Computed values

Rb2Sn(OH)6 (R-3); r2SCAN+rVV10; bulk modulus 37 GPa
double perovskite Ba2CoWO6; r2SCAN+U; bulk modulus 141 GPa
α-Fe2O3 (R-3c, #167); r2SCAN+U+rVV10; bulk modulus 220 GPa [experiment: bulk modulus = 199 GPa (hematite, isothermal, pressure derivative assumed 4, powder XRD)]
ThIrGa (P-62m); GGA-PBEsol; bulk modulus 146 GPa